Calculated properties

Na6Au7Cd16 in Fm-3m, No. 225 was studied in r²SCAN, where its formation enthalpy equals -0.3 eV atom⁻¹.
Ag2NiTeO6 in P-1, No. 2 was studied in r2SCAN+U, where its formation enthalpy equals -0.7 eV atom⁻¹.
CrPd6Au3 in P2_1/m, No. 11 was studied in r²SCAN, where its formation enthalpy equals -0.1 eV atom⁻¹.
Within r²SCAN, Ba8IrPt2 in C2/m is found to have a formation enthalpy of -0.4 eV atom⁻¹.
Ti9Zn2Al in P4/mmm, No. 123 was studied in r²SCAN, where its formation enthalpy equals -0.2 eV atom⁻¹.
Within r²SCAN, ErMgPd in P-62m is found to have a formation enthalpy of -0.7 eV atom⁻¹.
PtSe2Br6 in P-1, No. 2 was studied in r2SCAN+rVV10, where its formation enthalpy equals -0.2 eV atom⁻¹.
Y4Ag2AuGa in R-3m was studied in r²SCAN, where its formation enthalpy equals -0.6 eV atom⁻¹.
Within r2SCAN+U, Sr2MnHfO6 in C2/m, No. 12 is found to have a formation enthalpy of -3.1 eV atom⁻¹.
TiVCo in Amm2, No. 38 was studied in r²SCAN, where its formation enthalpy equals -0.2 eV atom⁻¹.
Sr2CeMgS5 in Cmc2_1, No. 36 was studied in r²SCAN, where its formation enthalpy equals -2.1 eV atom⁻¹.
Within r2SCAN+rVV10, FrTlH in R-3m, No. 166 is found to have a formation enthalpy of -0.2 eV atom⁻¹.